Calculated properties

Task: estimate the r²SCAN with HSE06 band edges result for a promethium-for-silver substitution (PmAg) in delafossite silver indium oxide in No. 166 (equilibrated with the crystal's decomposition phases) (remark: further charges may be stable).
Answer: formation energy (charge +2, Fermi level at VBM) 1.34 eV, formation energy (charge +1, Fermi level at VBM) 2.71 eV and formation energy (charge 0, Fermi level at VBM) 4.27 eV

Q: What does r²SCAN+rVV10 with HSE06 band edges give for a vacancy on the lanthanum sublattice (VLa) in La2CuGaSe5 in No. 36 (Wyckoff site 4a, (x, y, z) = (0, 0.13, 0.38), atomic chemical potentials minimizing the defect formation energy)?
A: The formation energy (charge +1, Fermi level at VBM) is 2.85 eV, the formation energy (charge -2, Fermi level at VBM) is 3.30 eV and the formation energy (charge -3, Fermi level at VBM) is 4.04 eV.